Computed values

compound; space group; method; remark; result
Bi2In9Ba3; Immm, no. 71; r2SCAN; metallic, and in good metals electrons carry most of the heat; "bulk-to-shear modulus ratio 2.39; longitudinal wave speed c_L 2.90 km/s; transverse wave speed c_T 1.50 km/s; mean acoustic wave velocity 1.68 km/s; Debye temperature (Θ_D) 158 K; κ_L,min 0.33 W/m-K"
BiY2SbO8; Cmmm, no. 65; r2SCAN; -; "electron density-of-states effective mass 0.35 m0; effective density of states in the conduction band at 300 K 5.2e+18 per cm³; energy separation to the next conduction band 3.88 eV; hole effective mass m_h* 2.3 m0; valence-band density-of-states effective mass 2.2 m0; effective DOS N_v (T = 300 K) 8e+19 per cm³"
C7H7IN2O3; P-1, no. 2; r2SCAN+rVV10 shifted to the HSE06 gap; -; "computed absorption edge offset above E_g 0.04 eV; lowest photon energy with direct absorption coefficient α_dir ≥ 10 μm⁻¹ 2.56 eV; absorption coefficient at 589 nm from direct transitions 0.00 per μm; ideal solar cell efficiency for a 0.5 μm thick absorber with direct absorption only 14.3 %"
CaCuGa; Imm2; r2SCAN; -; "Ca 3d contribution to N(E_F) in states per eV per Ca atom 0.40; Cu 3d contribution to N(E_F) in states per eV per Cu atom 0.11; Ga 4s contribution to N(E_F) in states per eV per Ga atom 0.043; Ga 4p contribution to N(E_F) in states per eV per Ga atom 0.76"
RuRh2Ba3O9; R3m, no. 160; HSE06; -; computed smallest direct gap 1.46 eV
Ga4Rh5Ta; P4/mmm, no. 123; r2SCAN; -; "plasma frequency ω_p 4.44 eV; square root of the mean-square Fermi velocity 5.60 ×10⁵ m/s; ρ_0 × λ 16.1 ×10⁻¹⁶ Ω m²; minimum plasma energy ħω_p 3.88 eV; largest principal plasma frequency 4.70 eV; product of bulk resistivity and mean free path (ρ_0λ) along the optimal axis 14.3 ×10⁻¹⁶ Ω m²"
In5AgSc6; Cmmm, no. 65; r2SCAN; -; "mean Bader atomic volume of scandium 13.5 Å^3; mean Bader atomic volume of silver 27.8 Å^3; mean Bader atomic volume of indium 30.8 Å^3"
Sn2CrKCl8; P-1, no. 2; r2SCAN+U+rVV10; -; "hole effective mass m_h* at 5° from [001] 1.8 m0; hole effective mass at 15° from the normal to the ac plane 3.8 m0; hole effective mass at 22° from the a* axis 12 m0"
Ga3Mo4Hf2C3; C2/c, no. 15; r2SCAN; -; "zz component of the Hf electric-field-gradient tensor in its principal axis system 1.85 ×10²¹ V/m²; EFG asymmetry parameter η at the Hf site 0.65; Hf NQCC (absolute value) 150 MHz; highest nuclear quadrupole resonance frequency of hafnium 30.8 MHz"
CsHSO4; P21/m, no. 11; r2SCAN; -; "O 2p orbital occupancy per atom 4.9; VBM-referenced center of mass of the occupied O 2p partial DOS -2.62 eV"
CdPtF6; R-3; HSE06; -; "computed smallest direct gap 4.46 eV; bandgap calculated with spin–orbit coupling (SOC) 4.29 eV; computed smallest same-k valence-to-conduction gap with SOC 4.32 eV"
W2VCrO8; Cmmm, no. 65; r2SCAN+U; -; "VBM offset between the two spin channels 1.85 eV; conduction band edge splitting ΔE_c between spin channels 1.05 eV"